{"compound": "Mn-decorated Σ9 (114)[11̄0] symmetric tilt grain boundary in fcc Ir", "system": "replacing Ir, 0.8 solute atoms per nm²", "method": "DFT (r2SCAN)", "remark": "a lower structure may exist", "minimum Mn-Ir internuclear distance [Å]": 2.69, "net Bader charge of the Mn solute atom [e]": 1.06, "change in grain boundary normal expansion with respect to the clean boundary [Å]": 0.00, "moment on the Mn solute atom [Bohr magnetons]": 3.87}